When the reaction aniline → NHPh* + H* (by N-H scission, opening one of the surface's Si-N bonds) on β-Si3N4(0001) with Si-H and NH surface densities of 6.0 and 6.0 nm⁻² (1.50 nm² cell) is calculated with ωB97M-V//r2SCAN+rVV10 (remark: not checked against measurements), the adsorbed-product state energy with respect to the isolated reactants is 1.05 eV.

We ran optB88-vdW//rev-vdW-DF2 on the loss of one Cl atom from adsorbed RhCl(CO)2 to the Rh(111) surface, leaving Rh(CO)2* and Cl*, at a CH3 precoverage of 6.0 per nm² (1.01 nm² cell) (remark: the same calculation in rev-vdW-DF2 missed its lab check on clean surfaces' barriers; the layer rearranges into a higher form than its reference, and a lower one may exist; the search may have missed a lower arrangement of the layer) and found that its E_a from the adsorbed reactant is 0.37 eV, its apparent activation energy relative to the gas-phase reactant is -2.76 eV and its change in apparent activation energy relative to the clean surface, both measured from the gas phase is 0.54 eV.

We ran r2SCAN+rVV10 on Pt on Mo's site in free-standing monolayer 2H-MoTe2 (remark: such values missed their lab check) and found that its (+1/+2) CTL above the VBM is -0.34 eV, its (+1/+2) CTL below the CBM is 1.51 eV, its ε(+2/+1) vs. vacuum is -5.41 eV, its (0/+1) CTL above the VBM is 0.22 eV, its (0/+1) CTL below the CBM is 0.95 eV and its ε(+1/0) vs. vacuum is -4.85 eV.

When a 2-atom Ru cluster on Si(100)-(2×1), with one OH and one H on each dimer, and every OH on the same side of the row (lowest form found, including any reaction with the surface) is calculated with HSE06+D3(BJ)//r2SCAN+rVV10 (remark: the same calculation in r2SCAN+rVV10 missed its lab check; an atom lies within the surface; it reacts with the surface, and a lower structure may well be missing; the program warned about an electronic state), the energy released per atom when isolated adatoms aggregate into the cluster (positive if exothermic) is 0.21 eV and the average binding energy per atom of the supported cluster, free-atom reference (positive = bound) is 4.64 eV.

We ran LC-ωPBE-D3(BJ)/SMD//B3LYP-D4 on Si–O bond cleavage in Si(OH)2F-OSi(OH)3 (SiO2 cluster model) by HF2⁻ and NH4⁺ in aqueous solution (3 further explicit waters, etchant at 1 mol/L, its parts already together, an alternative to the lowest path found, associative path) (remark: this method missed its lab check) and found that its Gibbs free energy barrier at 25 °C (largest rise from the reactants or any preceding minimum) is 53.0 kJ mol⁻¹.

When the reaction [C4H9S]* + Hf(MeCp)2Me(OMe) → Me* + [C4H9S]Hf(MeCp)2(OMe) (Hf(MeCp)2Me(OMe) = methoxo(methyl)bis(methylcyclopentadienyl)hafnium) at a full inhibitor layer of butanethiol (bound by BuSH + OH* → C4H9S* + H2O; 3.3 per nm²) on a-HfO2 (6.7 OH/nm²) (1.19 nm² cell, gas at 10 Pa) is calculated with transition-state theory on rev-vdW-DF2//r2SCAN+rVV10 (remark: not checked against measurements; one patch of a glass that a learned potential made; with estimated vibrations), the log10 of the net turnover frequency in s⁻¹ at 150 °C, neglecting competing reactions is -15.3, the log10 of the net turnover frequency in s⁻¹ at 250 °C, neglecting competing reactions is -13.2 and the log10 of the net turnover frequency in s⁻¹ at 350 °C, neglecting competing reactions is -11.8.

We ran B2GP-PLYP-D3(BJ)//ωB97X-D3(BJ) on the gas-phase dissociative ionization e⁻ + B(tBu)Cl2 → B(tBu)Cl⁺ + Cl + 2 e⁻ (remark: not checked against measurements) and found that its E_th (thermochemical, 0 K) is 11.49 eV.

We ran ωB97M-V//ωB97X-D3(BJ) on the reactant complex of the gas-phase ligand exchange NbF5 + Al(C2H5)3 → Nb(C2H5)F4 + Al(C2H5)2F (singlet) (remark: not checked against measurements) and found that its H − H(separated reactants) at 298 K is -41.8 kJ mol⁻¹.

We ran PBEsol on rescaled r2SCAN geometries on a free-standing (110) nanofilm (thickness 3.04 nm) of NiAl in Pm-3m (15 atomic layers, with 8.6 N atoms/nm² adsorbed in an ordered layer on the top face) (remark: not checked against measurements) and found that its energy of adsorption per nitrogen atom from 1/2 N2, negative when bound, neglecting zero-point vibrations is 0.34 eV.

When an O atom (bonded to 2 Ga and 1 Zn; 2.40 Å from the defect) at interstitial H (charge -1; as H on metal; nearest metals Zn at 1.6 Å, Zn at 1.9 Å, Ga at 2.2 Å, Ga at 3.0 Å and Ga at 3.1 Å) in amorphous Ga-Zn oxide (Ga:Zn = 1:1) is calculated with LAK on r2SCAN geometries (remark: such values missed their lab check; a learned potential made the glass; usually not the lowest form at this charge), the nuclear quadrupole coupling constant C_Q of ¹⁷O is 4.13 MHz.

We ran rev-vdW-DF2 on the reaction 2 MoO2Cl2(g) + 8 HCOOH(g) → Mo(s) + MoCl4(g) + 8 CO2(g) + 4 H2(g) + 4 H2O(g) (remark: this method missed its lab check, putting depositions too far uphill) and found that its electronic energy of reaction is 0.67 eV, its Gibbs reaction energy at 200 °C, all gases at 1 bar each is -4.03 eV, its Gibbs reaction energy at 300 °C, all gases at 1 bar each is -4.84 eV and its Gibbs reaction energy at 400 °C, all gases at 1 bar each is -5.67 eV.

We ran transition-state theory on optB88-vdW//r2SCAN+rVV10 on the reaction [C4H9O3P]* + Ru(tmm)(CO)3 → [C4H9O3P]Ru(tmm)(CO)2* + CO (Ru(tmm)(CO)3 = tricarbonyl(trimethylenemethane)ruthenium) at a full inhibitor layer of butylphosphonic acid (bound by BuPO3H2 → PC4H10O3* + H*; 3.8 per nm²) on bare TiSi2(001) in the C54 phase (1.57 nm² cell, gas at 10 Pa) (remark: not checked against measurements; the slab has a lower form; with estimated vibrations) and found that its log10 of the net turnover frequency in s⁻¹ at 150 °C, neglecting competing reactions is -16.7, its log10 of the net turnover frequency in s⁻¹ at 250 °C, neglecting competing reactions is -14.0 and its log10 of the net turnover frequency in s⁻¹ at 350 °C, neglecting competing reactions is -12.0.